At the r2SCAN level, a (10-1)-oriented surface of Ba5LaO6 in C2/m (terminated by O over Ba5LaO4) shows an azimuthally averaged tensile surface stress of 1.7 N/m.
At the HSE06 level, Li at the Cd position in CdZn3Te4 in P-43m shows a (-1/0) CTL above the VBM of 0.08 eV and a (-1/0) CTL below the CBM of 1.96 eV.
According to r2SCAN+rVV10 with HSE06 band edges, S at the P position in WZ indium monophosphide (growth conditions giving the lowest defect formation energy) has a midgap formation energy of 0.06 eV.
According to r2SCAN, a neutral vacancy on the N sublattice in yttrium cyanamide (Y2(CN2)3) in C2/m (4i site at (0.01, 0, 0.24), N-rich conditions) has an E_form of 3.33 eV.